Computed values

formula & case & theory & remark & result \\
\hline
amorphous InGaZnO_x (In/Ga/Zn molar ratio 1/2/1) & O atom (bonded to 1 In, 1 Ga and 1 Zn; 2.86 Å from the defect) at an O vacancy (charge 0; the missing O was bonded to 3 Ga; nearest metals Ga at 1.6 Å, Ga at 1.8 Å, Ga at 2.4 Å, Zn at 2.7 Å and Ga at 3.5 Å) & r2SCAN & not checked against measurements; a learned potential made the glass; with the core hole its sign may differ & initial-state oxygen 1s core-electron binding energy minus its mean value in the film without defects -0.60 eV; O 1s binding energy shift in the initial-state approximation, relative to the same atom without the defect 0.11 eV \\
fragmentation of a free Zn(OAc) molecule into Zn⁺ + OAc⁻ by inelastic electron scattering & - & PBE0-D3(BJ)//ωB97X-D3(BJ) & not checked against measurements & 0 K thermochemical limit for the reaction 8.25 eV \\
Al(acac)(CH$_3$)$_2$ fragment (acac = acetylacetonate) on the Al/Rh-terminated RhAl(110) surface & acac: acetylacetonate & rev-vdW-DF2 & this method missed its lab check on binding energies & harmonic Gibbs free energy of adsorption at 10 Pa and 200 °C 0.11 eV; harmonic Gibbs free energy of adsorption at 10 Pa and 300 °C 0.47 eV; harmonic Gibbs free energy of adsorption at 10 Pa and 400 °C 0.81 eV \\
gas-phase dissociative ionization e⁻ + TaCl4(dmae) → TaCl3(dmae) + Cl⁺ + 2 e⁻ & dmae: 2-dimethylaminoethoxo & r2SCAN-D4//ωB97X-D3(BJ) & not checked against measurements & 0 K thermochemical limit for the reaction 17.12 eV \\